Computed values

the Cl–Si(O)–CH₂–Si–F dimer under +1.2% strain was studied in r2SCAN ΔSCF with a full core hole, where its Si 2p shift of the right atom equals 1.28 eV. Within Quantum ESPRESSO (PBE, equivalent core), the F–Si–Si(O)(O)–H dimer under −0.5% strain is found to have a Si 2p shift of the right atom of 2.39 eV. F–Si–CH₂–Si–Cl surface dimer (ε = −2%) was studied in r2SCAN ΔSCF with a full core hole, where its Si 2p shift of the right atom equals 1.05 eV. the H₃CO/F-terminated Si dimer (H₃CO–Si–Si–F) was studied in VASP (PBE, initial state), where its Si 2p shift of the right atom equals 0.73 eV. the F–Si(O)(O)–O–Si–Cl surface dimer was studied in r2SCAN ΔSCF with a full core hole, where its Si 2p shift of the right atom equals 1.74 eV. Br–Si–NH–Si–H dimers was studied in VASP (PBE, half hole), where its Si 2p shift of the right atom equals 0.65 eV. the Si(O)–NH–Si dimer terminated with chlorine at both ends under +1% strain was studied in VASP (PBE, half hole), where its Si 2p shift of the right atom equals 1.41 eV. the F–Si–Si(O)–H dimer under +1% strain was studied in r2SCAN ΔSCF with a full core hole, where its Si 2p shift of the right atom equals 0.61 eV.